DFT results

crystal & space group & system & theory & remark & result \\
\hline
Br$_{6}$K$_{2}$RbSb & R3, rhombohedral & neutral K vacancy (site 1 of 2), 40-atom simulation cell & MGGAC & - & total magnetic moment per cell 1.002 μ_B; maximum atom-resolved spin moment 0.058 μ_B \\
monoclinic CoI$_{3}$ & C2/m & point defect Te$_{\mathrm{I}}$ (site 1 of 2), 1 in 24 & rVV10 & - & total magnetic moment per cell 1 μ_B; maximum atom-resolved spin moment 0.235 μ_B \\
monoclinic SrFeO$_{2}$Cl & C2/m & point defect Va$_{\mathrm{Fe}}^{×}$, 30-atom cell & r²SCAN+rVV10 & not the ground state & total magnetic moment per cell 22 μ_B; maximum atom-resolved spin moment 3.819 μ_B \\
zincblende boron monoarsenide & - & point defect Pd$_{\mathrm{B}}$, 1 in 27 & DFT (PBEsol) & doubtful & total magnetic moment per cell 0.087 μ_B; maximum atom-resolved spin moment 0.014 μ_B \\
cubic LiCu$_{3}$MnSe$_{4}$ & P-43m & point defect Cr$_{\mathrm{Mn}}$, 1 in 4 & hybrid DFT (HSE06) & - & total magnetic moment per cell 11 μ_B; maximum atom-resolved spin moment 4.092 μ_B \\
monoclinic MgBeSe$_{2}$ & Cm & point defect Cl$_{\mathrm{Se}}$ (next to 1 Be), 1 in 24 & TASK & - & total magnetic moment per cell 0.981 μ_B; maximum atom-resolved spin moment 0.205 μ_B \\
orthorhombic Cs$_{2}$Sb & Pnma & point defect Va$_{\mathrm{Cs}}^{×}$ (11-fold site), 48-atom cell & DFT (r2SCAN) & - & total magnetic moment per cell 0.998 μ_B \\
ScHf2NbO8 & I-4 & neutral Hf vacancy (4-fold site), 24-atom cell & BEEF-vdW & - & total magnetic moment per cell 4 μ_B; maximum atom-resolved spin moment 0.640 μ_B \\
triclinic Mn$_{2}$CuAs$_{2}$O$_{8}$ & P-1 & point defect Va$_{\mathrm{O}}^{×}$ (site 4 of 4), 26-atom cell & vdW-DF2 & doubtful: the moment doesn't fit the electron count, so bands are partly filled on this k-mesh & total magnetic moment per cell 20.62 μ_B; maximum atom-resolved spin moment 4.381 μ_B \\
rhombohedral SrB$_{2}$PtO$_{6}$ & R-3 & point defect Ge$_{\mathrm{B}}$, 12.5% Ge & PBEsol+SOC & - & total magnetic moment per cell 0.983 μ_B; maximum atom-resolved spin moment 0.555 μ_B; maximum absolute local orbital moment 0.182 μ_B \\
Ag2SbAlTe4 & I-4 & Zn substituting for Ag (site 2 of 2), 1 in 10 & hybrid DFT (HSE06) & doubtful & total magnetic moment per cell 1 μ_B \\
monoclinic InTeI & C2/m & point defect Te$_{\mathrm{I}}^{×}$, 36-atom cell & rVV10 & - & total magnetic moment per cell 1 μ_B; maximum atom-resolved spin moment 0.409 μ_B \\
triclinic copper(II) orthovanadate (Cu$_{3}$V$_{2}$O$_{8}$) & P-1 & point defect Zr$_{\mathrm{V}}$, 1 in 4 & hybrid DFT (HSE06) & doubtful: two programs disagree under PBEsol & total magnetic moment per cell 5 μ_B \\
monoclinic Mg$_{2}$ZrTiN$_{4}$ & P2/m & point defect Va$_{\mathrm{Zr}}^{×}$, 48-atom cell & r²SCAN+D3(BJ) & doubtful: the moment doesn't fit the electron count, so bands are partly filled on this k-mesh & total magnetic moment per cell 2.682 μ_B; maximum atom-resolved spin moment 0.543 μ_B \\
trigonal HfSn$_{2}$Se$_{6}$ & P-3m1 & point defect Va$_{\mathrm{Se}}^{×}$ (site 1 of 3), 36-atom cell & r²SCAN+D3(BJ)-ATM & doubtful: the moment doesn't fit the electron count, so bands are partly filled on this k-mesh & total magnetic moment per cell 1.237 μ_B; maximum atom-resolved spin moment 0.139 μ_B \\
delafossite copper(I) gallium oxide & - & point defect Zr$_{\mathrm{Cu}}$, 7.69% Zr & DFT (PBEsol) & - & total magnetic moment per cell 1.002 μ_B \\
tetragonal BaCu$_{2}$O$_{2}$ & I4$_{1}$/amd & point defect Pb$_{\mathrm{Cu}}$, 1 in 12 & DFT (r2SCAN) & doubtful & total magnetic moment per cell 0.333 μ_B; maximum atom-resolved spin moment 0.050 μ_B \\
cubic potassium hexafluoromanganate & - & point defect Sr$_{\mathrm{K}}$, 1 in 8 & SOGGA11 & - & total magnetic moment per cell 11 μ_B; maximum atom-resolved spin moment 2.482 μ_B \\
monoclinic V$_{2}$Sn$_{2}$S$_{5}$Se$_{3}$ & Pm & point defect As$_{\mathrm{Se}}$ (site 2 of 3), 1 in 6 & r²SCAN+D3(BJ) & - & total magnetic moment per cell 4.745 μ_B; maximum atom-resolved spin moment 1.403 μ_B \\
tetragonal Cu$_{2}$TlInS$_{4}$ & I-4 & point defect Sn$_{\mathrm{Tl}}$, 1 in 4 & r²SCAN50 & doubtful: a missing or small moment may come from starting with too little spin, or none & total magnetic moment per cell 0.000 μ_B; maximum atom-resolved spin moment 0.000 μ_B \\
orthorhombic Sn$_{3}$GeO$_{8}$ & C222 & point defect Va$_{\mathrm{Sn}}^{×}$ (site 1 of 2), 36-atom cell & DFT (LDA) & - & total magnetic moment per cell 3.997 μ_B; maximum atom-resolved spin moment 0.578 μ_B \\
monoclinic Al$_{5}$As$_{3}$Se$_{3}$ & Pm & point defect Va$_{\mathrm{Al}}^{×}$ (next to 4 As), 33-atom cell & DFT (r2SCAN) & doubtful: the moment doesn't fit the electron count, so bands are partly filled on this k-mesh & total magnetic moment per cell 2.674 μ_B; maximum atom-resolved spin moment 0.281 μ_B \\
Ba2ZrTiO6 & Fm-3m & La substituting for Zr, 1 in 4 & DFT (r2SCAN) & doubtful & total magnetic moment per cell 1 μ_B; maximum atom-resolved spin moment 0.098 μ_B \\
CdNiC2O6 & R-3 & Li substituting for Ni, 1 in 7 & GAM & - & total magnetic moment per cell 13 μ_B; maximum atom-resolved spin moment 1.628 μ_B \\